Task: estimate the PET-MAD-S 1.6 (machine-learned potential) result for InGaN2 (P3m1) (-1.5% uniaxial strain along [1-100]) (remark: without LO-TO splitting).
Answer: highest zone-center phonon frequency 665 cm⁻¹

Q: What does SevenNet-l3i5 (machine-learned potential) give for trigonal ZnCuO$_2$ (P3m1) (remark: without LO-TO splitting)?
A: The highest zone-center phonon frequency is 475 cm⁻¹.

Q: What does PET-OMAD-S (machine-learned potential) give for trigonal Tl$_2$MgC$_2$ (P-3m1) (remark: without LO-TO splitting)?
A: The highest zone-center phonon frequency is 340 cm⁻¹.

Task: estimate the PBE result for hexagonal AlCu (P-6m2) (remark: without LO-TO splitting).
Answer: highest zone-center phonon frequency 300 cm⁻¹

Q: What does r2SCAN give for CrB-type AlHf (remark: without LO-TO splitting)?
A: The highest zone-center phonon frequency is 407 cm⁻¹.

Q: What does PET-MAD-S 1.6 (machine-learned potential) give for tetragonal ordered CdSe$_{0.5}$Te$_{0.5}$ (P-4m2) (+1% biaxial strain in the (001) plane) (remark: without LO-TO splitting)?
A: The highest zone-center phonon frequency is 159 cm⁻¹.

Task: estimate the PET-MAD-S 1.6 (machine-learned potential) result for tetragonal ordered Sn$_{0.5}$Ge$_{0.5}$As (I-42d) (remark: doubtful: it relaxed to a cell whose proportions differ from the given one's by over 8%; without LO-TO splitting).
Answer: highest zone-center phonon frequency 252 cm⁻¹

Q: What does PBE+D3(BJ) give for hexagonal BiTeCl (P6$_3$mc) (+1.5% biaxial strain in the (0001) plane) (remark: without LO-TO splitting)?
A: The highest zone-center phonon frequency is 188 cm⁻¹.